Relaxed structures from a DFT study of N on O's site in amorphous In-Ga-Zn oxide (In:Ga:Zn = 1:4:1)

They can include metastable forms and reference structures, such as a clean host or a free molecule. Learned potentials proposed many of the starting structures, and made any amorphous part.

A periodic cell (Ga48In12NO101Zn12, charge -1), relaxed in r2SCAN:
174
Lattice="13.0809 0 0 0 13.0809 0 0 0 13.0809" pbc="T T T"
O 5.502 1.405 0.012
O 4.386 8.418 0.135
Ga 1.237 10.982 0.24
O 9.133 1.888 0.458
O 2.126 12.596 0.578
O 12.805 1.815 0.704
O 9.297 8.585 0.686
O 1.428 7.149 0.786
O 3.335 3.729 1.068
Ga 4.9 4.704 1.12
O 4.672 11.268 1.21
O 7.923 12.822 1.202
O 9.28 5.084 1.39
Zn 6.578 11.404 1.383
In 6.804 1.732 1.55
O 6.453 3.868 1.473
O 12.469 5.734 1.501
O 11.86 8.453 1.503
Ga 11.321 12.138 1.483
O 12.99 11.496 1.586
O 1.901 9.928 1.703
Ga 4.949 7.944 1.784
O 6.761 8.238 1.84
Ga 9.871 2.01 2.175
Ga 10.932 5.055 2.235
O 4.525 6.184 2.211
Ga 10.246 9.095 2.201
Ga 0.323 7.277 2.263
Ga 1.883 13.048 2.325
O 3.264 1.252 2.445
Ga 12.857 2.309 2.436
Ga 3.498 10.521 2.388
O 10.304 10.886 2.411
O 10.585 0.393 2.513
O 11.212 3.218 2.511
Ga 2.832 3.007 2.668
Zn 7.794 4.51 2.67
Zn 8.912 12.179 2.829
O 8.326 2.521 2.987
Zn 0.316 10.152 2.974
O 1.084 3.418 3.076
O 0.427 0.692 3.214
O 4.293 9.035 3.174
O 6.076 0.858 3.291
O 7.215 10.794 3.272
Ga 7.404 8.934 3.387
O 3.048 11.997 3.455
O 1.72 6.318 3.554
O 9.191 8.553 3.589
Ga 3.486 5.778 3.72
Ga 4.401 0.277 3.779
O 0.139 8.356 3.756
O 10.809 5.771 3.922
O 3.726 3.943 3.989
O 7.727 5.749 4.071
Zn 9.265 6.859 4.475
Zn 7.423 1.726 4.598
Zn 0.772 4.565 4.607
O 0.053 11.203 4.645
O 8.469 12.753 4.657
Ga 0.028 13.042 4.88
O 6.596 8.598 5.026
Ga 7.067 11.538 4.992
O 6.399 3.36 5.053
O 4.37 6.548 5.13
Ga 1.11 7.508 5.123
O 3.93 1.321 5.245
O 12.265 3.545 5.273
In 4.481 8.67 5.252
O 5.396 12.2 5.261
O 11.506 0.671 5.483
Ga 10.912 4.744 5.49
Ga 4.682 2.979 5.578
Ga 7.513 4.752 5.598
O 2.479 8.629 5.739
Ga 9.756 0.377 5.813
O 1.074 5.862 5.992
O 1.072 0.825 6.144
O 8.718 1.829 6.134
Ga 0.204 10.269 6.218
O 9.018 7.517 6.34
N 9.245 4.629 6.385
O 7.812 10.57 6.435
Ga 4.804 0.245 6.64
Ga 7.637 8.703 6.577
O 0.181 8.476 6.684
O 3.787 4.113 6.78
Ga 4.601 5.767 6.776
O 11.597 5.967 6.781
In 12.57 2.168 6.862
O 6.426 5.501 6.93
O 4.707 9.758 7.051
O 1.501 11.197 7.12
O 5.356 1.88 7.269
O 11.79 10.53 7.308
O 9.771 12.567 7.447
Ga 9.244 3.073 7.452
Ga 0.184 5.551 7.64
Ga 10.052 6.549 7.569
Ga 3.259 10.754 7.616
Zn 2.059 8.22 7.659
O 3.558 12.542 7.681
O 0.635 3.743 7.787
Ga 1.572 13.014 7.79
Ga 8.216 11.671 7.901
O 6.825 12.82 8.036
O 4.067 6.92 8.073
Ga 11.422 12.046 8.141
O 12.621 0.379 8.197
O 10.875 2.542 8.196
O 6.965 8.145 8.211
In 2.593 3.351 8.303
Zn 12.078 8.856 8.287
Ga 6.676 1.514 8.492
O 1.566 6.615 8.635
O 7.898 2.883 8.683
In 7.361 6.136 8.655
O 10.392 8.072 8.742
O 2.117 1.455 8.809
O 9.333 5.61 9.029
In 5.011 8.718 8.954
O 2.811 9.567 9.002
O 12.388 5.942 9.321
O 8.645 10.581 9.3
Ga 3.175 6.306 9.745
In 11.353 1.25 9.81
O 0.27 8.969 9.784
O 1.579 12.172 9.777
O 3.207 4.445 9.944
O 11.105 12.18 9.95
Ga 9.431 8.994 9.981
O 6.077 1.825 10.243
O 6.399 5.244 10.172
Ga 0.469 7.155 10.211
O 5.403 10.176 10.33
Zn 7.1 3.472 10.432
Ga 1.465 10.368 10.353
Ga 1.704 0.806 10.508
In 10.85 5.438 10.53
O 4.576 7.344 10.559
O 0.024 1.607 10.888
In 7.283 10.687 10.903
O 9.738 1.299 11.122
O 8.017 8.653 11.105
O 2.009 6.776 11.213
O 10.717 9.55 11.236
Ga 5.94 0.525 11.517
Ga 5.68 6.268 11.517
Ga 11.445 11.232 11.455
O 7.587 12.679 11.504
O 4.557 12.428 11.636
O 2.72 1.71 11.745
O 11.302 3.696 11.732
O 8.393 4.062 11.777
O 12.455 6.783 11.787
O 0.111 10.934 11.836
O 9.816 6.499 11.933
In 3.041 3.743 11.969
O 2.433 10.004 11.97
Ga 9.702 2.844 12.071
Ga 12.911 2.784 12.288
O 0.991 4.226 12.337
In 4.545 10.408 12.277
O 4.635 5.074 12.417
Ga 8.985 0.129 12.626
Zn 2.609 8.039 12.595
In 11.032 8.053 12.672
Ga 8.534 5.576 12.844
O 7.016 6.663 12.773
O 10.551 12.167 12.836
O 6.783 10.171 12.916
Zn 3.694 0.486 13.035
Ga 0.486 5.864 12.966
Ga 7.6 8.493 13.061

A periodic cell (Ga48In12NO101Zn12, charge -1), relaxed in HSE06:
174
Lattice="13.0809 0 0 0 13.0809 0 0 0 13.0809" pbc="T T T"
O 5.507 1.379 0.019
O 4.359 8.427 0.151
Ga 1.233 11.015 0.247
O 9.164 1.875 0.44
O 2.122 12.623 0.608
O 12.791 1.848 0.677
O 9.285 8.556 0.683
O 1.402 7.15 0.798
O 3.322 3.731 1.074
Ga 4.888 4.698 1.125
O 4.674 11.26 1.196
O 7.918 12.829 1.197
O 9.282 5.077 1.386
Zn 6.581 11.395 1.374
O 6.423 3.845 1.497
O 12.461 5.713 1.514
O 11.825 8.409 1.508
Ga 11.295 12.106 1.469
In 6.782 1.72 1.563
O 12.946 11.443 1.552
O 1.91 9.965 1.708
Ga 4.937 7.94 1.785
O 6.746 8.225 1.838
Ga 9.873 1.988 2.16
Ga 10.925 5.032 2.248
O 4.508 6.181 2.211
Ga 10.222 9.07 2.199
Ga 0.293 7.266 2.268
Ga 12.863 2.302 2.411
Ga 3.514 10.527 2.386
O 10.273 10.86 2.385
Ga 1.939 13.074 2.357
O 10.582 0.371 2.494
O 3.287 1.278 2.5
O 11.209 3.195 2.514
Ga 2.829 3.025 2.686
Zn 7.794 4.496 2.659
Zn 8.903 12.169 2.82
O 8.325 2.501 2.963
Zn 0.327 10.158 2.973
O 1.075 3.402 3.083
O 0.435 0.68 3.189
O 4.295 9.039 3.177
O 6.09 0.845 3.302
O 7.201 10.778 3.273
Ga 7.386 8.922 3.384
O 3.091 12.005 3.457
O 1.71 6.306 3.567
O 9.169 8.532 3.583
Ga 3.479 5.78 3.73
O 0.143 8.354 3.749
Ga 4.424 0.284 3.816
O 10.791 5.749 3.93
O 3.708 3.954 4.013
O 7.718 5.729 4.069
Zn 9.248 6.844 4.484
Zn 7.429 1.732 4.595
Zn 0.751 4.569 4.609
O 0.077 11.217 4.639
O 8.491 12.711 4.654
Ga 0.026 13.054 4.865
O 6.584 8.598 5.028
Ga 7.079 11.524 4.991
O 6.386 3.351 5.056
O 4.354 6.553 5.142
Ga 1.108 7.511 5.12
O 3.949 1.314 5.28
O 12.251 3.562 5.306
In 4.473 8.668 5.25
O 5.425 12.21 5.282
O 11.508 0.666 5.477
Ga 10.885 4.747 5.515
Ga 4.686 2.97 5.617
Ga 7.5 4.739 5.594
O 2.479 8.624 5.727
Ga 9.763 0.351 5.802
O 1.05 5.875 5.999
O 1.061 0.837 6.135
O 8.71 1.786 6.13
Ga 0.239 10.284 6.207
N 9.219 4.587 6.374
O 9.002 7.511 6.352
O 7.803 10.559 6.447
Ga 7.618 8.697 6.58
Ga 4.838 0.24 6.667
O 0.197 8.498 6.682
O 3.788 4.107 6.81
Ga 4.589 5.769 6.783
O 11.575 5.985 6.785
In 12.568 2.173 6.863
O 6.41 5.491 6.924
O 4.695 9.738 7.056
O 1.539 11.218 7.093
O 5.388 1.876 7.279
O 11.835 10.565 7.295
Ga 9.239 3.039 7.432
O 9.777 12.54 7.431
Ga 0.165 5.572 7.643
Ga 10.088 6.646 7.6
Ga 3.275 10.762 7.632
Zn 2.077 8.21 7.653
O 3.581 12.545 7.693
O 0.61 3.764 7.804
Ga 1.596 13.029 7.767
Ga 8.219 11.667 7.902
O 6.833 12.815 8.047
O 4.041 6.92 8.074
Ga 11.436 12.066 8.127
O 12.63 0.396 8.192
O 10.869 2.516 8.18
O 6.942 8.119 8.202
In 2.559 3.385 8.315
Zn 12.118 8.911 8.293
Ga 6.69 1.503 8.509
In 7.375 6.117 8.62
O 1.55 6.622 8.649
O 7.922 2.858 8.691
O 10.406 8.164 8.725
O 2.126 1.476 8.782
O 9.349 5.684 9.021
In 5.006 8.701 8.957
O 2.811 9.576 9.002
O 12.358 6.001 9.314
O 8.63 10.598 9.318
In 11.356 1.251 9.8
Ga 3.158 6.314 9.758
O 0.28 8.993 9.806
O 1.596 12.19 9.759
O 11.124 12.184 9.936
O 3.179 4.455 9.958
Ga 9.45 9.039 9.997
O 6.431 5.24 10.151
Ga 0.464 7.179 10.22
O 6.099 1.813 10.257
O 5.404 10.136 10.345
Zn 7.116 3.467 10.427
Ga 1.476 10.394 10.359
Ga 1.699 0.828 10.474
In 10.85 5.442 10.522
O 4.588 7.313 10.549
O 0.026 1.631 10.86
In 7.268 10.679 10.91
O 9.749 1.296 11.107
O 8.046 8.675 11.113
O 2.003 6.807 11.215
O 10.741 9.559 11.257
Ga 11.463 11.247 11.449
Ga 5.954 0.514 11.525
Ga 5.689 6.232 11.498
O 7.592 12.662 11.512
O 4.579 12.41 11.627
O 2.719 1.718 11.718
O 11.299 3.698 11.691
O 8.403 4.053 11.786
O 12.454 6.788 11.795
O 0.134 10.992 11.821
O 9.83 6.485 11.932
In 3.033 3.742 11.977
O 2.43 10.028 11.979
Ga 9.712 2.836 12.056
Ga 12.911 2.803 12.26
O 0.991 4.24 12.334
In 4.541 10.397 12.28
O 4.651 5.04 12.413
Ga 8.988 0.127 12.62
Zn 2.579 8.061 12.618
O 7.025 6.654 12.748
In 11.019 8.046 12.673
Ga 8.545 5.572 12.839
O 10.544 12.162 12.821
O 6.775 10.155 12.914
Zn 3.686 0.47 12.989
Ga 0.47 5.866 12.978
Ga 7.596 8.484 13.053
